Simulation summary

formula; space group; theory; remark; calculated electronic band gap [eV]
ordered K0.5Na0.5BeF3; #15; HSE06; -; 9.8
Th2Si(P2O7)3; P21/m; PBE0; -; 7.9
LiPbBiF8; #82; G0W0 with spin-orbit coupling; -; 5.2
TaI2Br3; #59; HSE06; -; 2.7
ThSnSe; #129; PBEsol; -; 0.0
NdRu2Rh2B4; P-4; PBEsol; 4f levels left out; 0.0
LiCdBS3; #1; G0W0 with spin-orbit coupling; -; 4.4
Cs3CuPdS4; Cmcm; HSE06; -; 1.3
TlSnF3; #38; HSE06; -; 3.1
SrCO3; #160; HSE06; -; 6.4
RbY2AuTe4; Cmcm; HSE06; -; 1.4
NaInGe2O6 pyroxene; -; r2SCAN; -; 3.3